When C2HfSi (space group P3m1, trigonal) (+3% uniaxial strain along [1-100], other dimensions held) is calculated with LDA, the E_strained − E_unstrained is 10.08 meV atom⁻¹ and the uniaxial tensile stress (negative in compression) is 8.364 GPa.
When fluorite-type SrCl2 (space group Fm-3m) (-1% biaxial strain in the (110) plane) is calculated with PBEsol, the E_strained − E_unstrained is 1.159 meV atom⁻¹ and the mean in-plane stress σ∥ (positive = tensile) is -0.598 GPa.
When C2GeSi (space group P-6m2, hexagonal) (+2.25% shear strain between [11-20] and [0001]) is calculated with r2SCAN+rVV10, the E_strained − E_unstrained is 0.187 meV atom⁻¹ and the shear stress component is 0.171 GPa.
We ran PBEsol on antifluorite K2S (+3% uniaxial strain along [111], other dimensions held) and found that its E_strained − E_unstrained is 2.649 meV atom⁻¹ and its uniaxial tensile stress (negative in compression) is 0.883 GPa.